DFT results

Calculations on a (20-21)-oriented surface of W2V3B4C3 (P-6m2) with r²SCAN yield a surface energy of 3.49 J/m².
With r²SCAN, we obtain for the scandium iron carbide Sc3FeC4 (Immm) a formation energy of -0.50 eV per atom.
With r2SCAN+rVV10, we obtain for the molybdenum tin arsenide MoSn3As6 (Cmmm) a formation energy of -0.09 eV per atom.
With r²SCAN, we obtain for TaHf3PaCa3O14 (R-3m) a bulk modulus of 163 GPa.
With r²SCAN, we obtain for Sr4TaP (F-43m) a formation energy of -0.25 eV per atom.
Calculations on the strontium zinc titanium nitride Sr2Zn2TiN4 (Ccce) with r²SCAN yield a formation energy of -0.87 eV per atom.
With r2SCAN+rVV10, we obtain for In2PtGeS5 (P-1) a volume of 20.9 Å³ per atom.
With r²SCAN, we obtain for the Sc-Zr-Pt compound ScZrPt6 (R-3m) a shear modulus of 105 GPa and a Young's modulus of 273 GPa.
With r²SCAN, we obtain for KNaRuO4 (Pna21) a mass that the first step gives off as O2 of 2.5 %.
Calculations on VOSe (P2/m) with r2SCAN+rVV10 (remark: the magnetic order is undecided) yield a largest atomic moment of 1.35 μB, a magnetisation of 0.26 T, a size of the spin polarisation at Fermi level of 58 % and a lead of parallel spins over the best other order of 1 meV per magnetic atom.
Calculations on AsS2 (P21) with r2SCAN+rVV10 yield a shear modulus of 12 GPa and a Young's modulus of 30 GPa.
Calculations on the yttrium gold oxide YAu2O4 (C2/c) with r²SCAN yield a calculated band gap of 0.71 eV.
With HSEsol, we obtain for the rubidium mercury fluoride RbHgF2 (P-1) a calculated band gap of 2.85 eV.
With PBEsol, we obtain for NbVMnH (C2/m) a bulk modulus of 198 GPa.
With r²SCAN, we obtain for the copper indium silicide CuIn3Si2 (Pmc21) (NM calculation) a density of 5.80 g/cm³, a cohesive energy of 3.38 eV/atom and a states at Fermi level of 0.291 per eV per atom.
Calculations on SrFe4C3 (P4/mmm) with r²SCAN yield a shear modulus of 67 GPa and a Young's modulus of 172 GPa.